With GGA-PBEsol, we obtain for Pt3O8 (R-3) a lowest zone-center optical phonon frequency (negative if imaginary) of 155.9 cm⁻¹.

Calculations on intermetallic Ag$_{10}$InSn (C2/m, no. 12) with GGA-PBEsol yield a lowest zone-center optical phonon frequency (negative if imaginary) of 55.78 cm⁻¹.

Calculations on intermetallic Ru$_2$PtAl$_3$ (Cmmm, no. 65) (external pressure of 3 GPa) with GGA-PBEsol yield a lowest zone-center optical phonon frequency (negative if imaginary) of 114.6 cm⁻¹.

With MEAM (force field), we obtain for dhcp Pd (P6$_3$/mmc, no. 194) (uniaxial strain ∥ [11$\bar{2}$0]: -0.8%) a lowest zone-center optical phonon frequency (negative if imaginary) of 61.12 cm⁻¹.